Task: estimate the GGA-PBEsol result for monoclinic Ca₃MgGe₈O₂₀ [Pm, No. 6].
Answer: energy of mixing ΔE_mix (reference states: CaGe₂O₅ and MgGe₂O₅, both in space group Pbam) 3.971 meV per atom